nickel disilicide, open [11-2] step on the (111) surface, fluorite structure, unreconstructed, terrace ending in a whole Si-Ni-Si layer, one layer high, from the vicinal (021) surface with terraces 3.8 Å wide, second lowest-energy edge termination in PBEsol at midway chemical potentials, whose least coordinated atom is Ni with 4 neighbours, with 1 fewer Si atom per period than the crystal and its terraces would have / LDA on rescaled PBEsol geometries (remark: the same calculation in r2SCAN+rVV10 missed its lab check) / step energy per repeat unit at the midpoint of the pure-element chemical potential limits: 1328 meV / ledge energy per unit length at the centre of the chemical potential window set by the pure elements: 202.2 meV/Å / formation energy per step period at the chemical potential of elemental nickel: 983 meV / formation energy per step period at the chemical potential of elemental silicon: 1673 meV
cubic aluminum [Fm-3m], surface step with line direction [011] on the (100) plane, unreconstructed, one layer high, from the vicinal (7 -1 1) surface with terraces 9.9 Å wide / PBEsol (remark: the same calculation in r2SCAN+rVV10 missed its lab check; not converged with the slab's thickness or the k-mesh) / E_step per period along the step: 120 meV / step energy per unit length: 42.2 meV/Å
cubic nickel monoaluminide [Pm-3m], ledge along [011] on the (100) surface terminated by the Al layer, unreconstructed, one layer high, from the vicinal (5 -1 1) surface with terraces 10.1 Å wide, lowest-energy edge termination in PBEsol at midway chemical potentials, whose least coordinated atom is Al with 7 neighbours, with 1 fewer Al atom per period than the crystal and its terraces would have / r2SCAN+rVV10 on rescaled PBEsol geometries (remark: this method missed its lab check) / step energy per repeat unit at the midpoint of the pure-element chemical potential limits: 453 meV / ledge energy per unit length at the centre of the chemical potential window set by the pure elements: 112.2 meV/Å / formation energy per step period at the chemical potential of elemental nickel: -236 meV / formation energy per step period at the chemical potential of elemental aluminum: 1142 meV
cubic ruthenium aluminide [Pm-3m], surface step with line direction [1-10] on the (110) plane, unreconstructed, one layer high, from the vicinal (4 4 -1) surface with terraces 11.9 Å wide, lowest-energy edge termination in PBEsol at midway chemical potentials, whose least coordinated atom is Al with 7 neighbours, with 0.5 more Al atoms per period than the crystal and its terraces would have / PBEsol (remark: the same calculation in r2SCAN+rVV10 missed its lab check; not converged with the slab's thickness or the k-mesh) / step energy per repeat unit at the midpoint of the pure-element chemical potential limits: 159 meV / ledge energy per unit length at the centre of the chemical potential window set by the pure elements: 37.8 meV/Å / formation energy per step period at the chemical potential of elemental ruthenium: 466 meV / formation energy per step period at the chemical potential of elemental aluminum: -148 meV
cubic molybdenum [Im-3m], surface step with line direction [1-10] on the (110) plane, unreconstructed, one layer high, from the vicinal (5 5 -2) surface with terraces 7.8 Å wide / RPBE on rescaled PBEsol geometries (remark: the same calculation in r2SCAN+rVV10 missed its lab check) / E_step per period along the step: 663 meV / step energy per unit length: 147.7 meV/Å
cobalt disilicide, type A step (close-packed edge, {100}-type riser) between (111) terraces, fluorite structure, unreconstructed, terrace ending in a whole Si-Co-Si layer, one layer high, from the vicinal (113) surface with terraces 5.4 Å wide, lowest-energy edge termination in PBEsol at midway chemical potentials, whose least coordinated atom is Si with 5 neighbours, with 1 more Si atom per period than the crystal and its terraces would have / RPBE on rescaled PBEsol geometries (remark: the same calculation in r2SCAN+rVV10 missed its lab check) / step energy per repeat unit at the midpoint of the pure-element chemical potential limits: 863 meV / ledge energy per unit length at the centre of the chemical potential window set by the pure elements: 226.7 meV/Å / formation energy per step period at the chemical potential of elemental cobalt: 1181 meV / formation energy per step period at the chemical potential of elemental silicon: 545 meV
MoSi2, step along [3-31] on the (110) surface, C11b structure, unreconstructed, one layer high, from the vicinal (5 4 -3) surface with terraces 10.2 Å wide / RPBE on rescaled PBEsol geometries (remark: the same calculation in r2SCAN+rVV10 missed its lab check) / E_step per period along the step: 867 meV / step energy per unit length: 109.6 meV/Å
WSi2, step along [1-11] on the (110) surface, C11b structure, unreconstructed, one layer high, from the vicinal (2 1 -1) surface with terraces 5.9 Å wide, third lowest-energy edge termination in PBEsol at midway chemical potentials, whose least coordinated atom is W with 5 neighbours, with 1 fewer Si atom per period than the crystal and its terraces would have / RPBE on rescaled PBEsol geometries (remark: the same calculation in r2SCAN+rVV10 missed its lab check) / step energy per repeat unit at the midpoint of the pure-element chemical potential limits: 1647 meV / ledge energy per unit length at the centre of the chemical potential window set by the pure elements: 360.8 meV/Å / formation energy per step period at the chemical potential of elemental tungsten: 1415 meV / formation energy per step period at the chemical potential of elemental silicon: 1878 meV
cubic titanium nitride [Fm-3m], open step along [11-2] on the N-terminated (111) surface, unreconstructed, one layer high, from the vicinal (153) surface with terraces 4.5 Å wide, lowest-energy edge termination in PBEsol at midway chemical potentials, whose least coordinated atom is N with 3 neighbours, with 1 fewer N atom per period than the crystal and its terraces would have / LDA on rescaled PBEsol geometries (remark: the same calculation in r2SCAN+rVV10 missed its lab check; the unreconstructed terrace may be unstable against steps) / step energy per repeat unit at the midpoint of the pure-element chemical potential limits: -1194 meV / ledge energy per unit length at the centre of the chemical potential window set by the pure elements: -233.1 meV/Å / formation energy per step period at the chemical potential of elemental titanium: -3372 meV / formation energy per step period at the chemical potential of elemental nitrogen: 984 meV
cubic iridium [Fm-3m], type A step (close-packed edge, {100}-type riser) between (111) terraces, unreconstructed, one layer high, from the vicinal (557) surface with terraces 13.3 Å wide / LDA on rescaled PBEsol geometries (remark: the same calculation in r2SCAN+rVV10 missed its lab check) / E_step per period along the step: 749 meV / step energy per unit length: 276.8 meV/Å
cubic copper [Fm-3m], densely packed step exposing a triangular microfacet (step B) on the (111) facet, unreconstructed, one layer high, from the vicinal (775) surface with terraces 13.8 Å wide / PBEsol (remark: the same calculation in r2SCAN+rVV10 missed its lab check) / E_step per period along the step: 298 meV / step energy per unit length: 118.2 meV/Å
hexagonal ruthenium [P6_3/mmc], step running along [1-210] that results from misorientation towards (10-10) on the (10-11) surface, unreconstructed, terrace ending in a close pair of planes, one layer high, from the vicinal (40-43) surface with terraces 18.2 Å wide, second lowest-energy edge termination in PBEsol, whose least coordinated atom is Ru with 6 neighbours / r2SCAN+rVV10 on rescaled PBEsol geometries (remark: this method missed its lab check; run without spin, though a magnetic state lies lower; depends on the convention for the terraces' area, here their perpendicular projection) / E_step per period along the step: 813 meV / step energy per unit length: 301.0 meV/Å
cubic rhodium [Fm-3m], surface step with line direction [011] on the (100) plane, unreconstructed, one layer high, from the vicinal (7 -1 1) surface with terraces 9.3 Å wide / r2SCAN+rVV10 on rescaled PBEsol geometries (remark: this method missed its lab check) / E_step per period along the step: 215 meV / step energy per unit length: 80.1 meV/Å